Calculated properties

Formula, Symmetry, Functional, Mixing energy relative to LiGaO2 and LiAlO2 in the P4/mmm structure [meV atom⁻¹]
Al2 Ga1 Li3 O6, C2/m, PBE+D3, 4.521